Crystal, Space group, System, Method, Remark, "Binding energy of interstitial O to the vacancy (positive if they attract, without zero-point energy) [eV]", "Binding energy of interstitial O to the vacancy (positive if they attract, with zero-point energy) [eV]"
Ta4N5, I4/m, "O bound to the Ta vacancy, O next to 3 Ta and 1 N, host N displaced off the lattice sites", r2SCAN, not checked against measurements, 0.63, 0.66
NbC, Fm-3m, "O bound to the C vacancy, O next to 6 Nb", r2SCAN, not checked against measurements, 4.55, 4.55